DFT results

cubic perovskite potassium magnesium trifluoride, +1.12% shear strain between [001] and [110] by PBEsol → E_strain 0.198 meV per atom, τ_shear 0.518 GPa
CaAl2C2 [P-3m1, No. 164] by optPBE-vdW → CBM effective mass 0.40 mₑ
KGeAs [R3m, No. 160] by PBEsol → lowest zone-center optical phonon frequency (negative if imaginary) 91.34 1/cm
VIr2Rh [P4/mmm, No. 123], +2% biaxial strain in the (110) plane, other dimensions held by HSE06 (remark: without LO-TO splitting) → ω_max(Γ) 217 1/cm
HfTiGe4 [Amm2] by r2SCAN (remark: without LO-TO splitting) → ω_max(Γ) 258 1/cm
platinum diboride (PtB2) [Pmmn, No. 59] by PBEsol → near-Fermi-level density of states (DOS, window half-width ≈ 0.2 eV) 0.313 states/eV per atom
Ti3AlC [Pm-3m], +1.2% biaxial strain in the (001) plane by HSE06 → calculated VBM–CBM gap 0.00 eV
Mg2Zn3S4Te [R3m, No. 160], +0.75% biaxial strain in the (0001) plane by LDA → E_strain 0.926 meV per atom, mean in-plane stress (negative in compression) 0.887 GPa
NbAlN2 [I41/amd] by LDA → atomic volume 9.6 Å³/atom
SrPdCu4 [P-6m2, No. 187] by PBEsol → atomic volume 15.8 Å³/atom
2H-BaNiO3 [P63/mmc], -2% uniaxial strain along [0001] by OFR2 → E_strain 4.241 meV per atom, tension-positive uniaxial stress -5.154 GPa
AuCu2PSe4 [I-42m, No. 121] by PBEsol → formation enthalpy -0.07 eV atom⁻¹
K3TlF4 [Pm-3m, No. 221] by r2SCAN → CBM effective mass 0.70 mₑ
ZnLaYAl [F-43m, No. 216] by LAK → formation enthalpy -0.41 eV atom⁻¹
CsKZn2P2 [P-3m1] by PET-OMat-S (machine-learned potential) → lowest zone-center optical phonon frequency (negative if imaginary) 44.16 1/cm, κl,avg (300 K) 2.155 W/m-K, lattice contribution to the thermal conductivity normal to the c axis at 300 K 2.943 W/m-K, c-axis lattice thermal conductivity at 300 K 0.580 W/m-K, lattice thermal conductivity (κxx + κyy + κzz)/3 at 300 K with one isotope per element 2.202 W/m-K
Ag2ZnSiS2Se2 [Fmm2], on the lattice of Ag2CdSiS2Se2 by r2SCAN → lowest zone-center optical phonon frequency (negative if imaginary) 44.22 1/cm
NbNi [P4/mmm, No. 123] by r2SCAN → atomic volume 14.0 Å³/atom
TiNbSiC [P63mc] by HSE06 → atomic volume 13.1 Å³/atom
ditantalum silicide (Ta2Si) [I4/mcm, No. 140] by PBEsol (remark: without LO-TO splitting) → ω_max(Γ) 438 1/cm
2H-copper(I) aluminate, -3% uniaxial strain along [1-100] by r2SCAN → cell parameter a 2.785 Å, c-axis length 11.36 Å, crystal density 5.240 g/cc, ⟨dNN⟩ 1.868 Å, shortest Al–X distance (X in the first shell) 1.868 Å, largest Al–ligand distance in the first coordination shell 1.903 Å; vs experiment: unstrained CuAlO2 (delafossite, 2H, P63/mmc): a = 2.863, c = 11.314 Å; unstrained CuAlO2 (rhombohedral, R-3m): density = 5.104 g/cm³ (X-ray)
dilithium metasilicate (Li2SiO3) [Cc, No. 9] by LDA (remark: doubtful: it includes the strain energy of another functional's geometry) → formation enthalpy -2.74 eV atom⁻¹; vs experiment: Li2SiO3 (Cmc21): formation enthalpy = -1648.5 kJ/mol (298 K)
Ti3ZnB4 [Pmmm, No. 47] by HSE06 (remark: doubtful: it includes the strain energy of another functional's geometry) → formation enthalpy -0.92 eV atom⁻¹
Rb2PdF5 [P4/mmm, No. 123] by LDA → atomic volume 17.4 Å³/atom
Ga3NAs2 [P3m1], -1.2% biaxial strain in the (10-10) plane by HSE06 → calculated VBM–CBM gap 0.00 eV